DFT results

* Sb (Cmce): r²SCAN+rVV10 density 6.33 g/cm³, energy above competing phases 39 meV/atom, cohesive energy 2.76 eV/atom, states at Fermi level 0.09 per eV per atom [experiment: Sb (R-3m): cohesive energy = 62.7 kcal/mol; Sb (grey, R-3m): density = 6.68 g/cm³ (293 K)]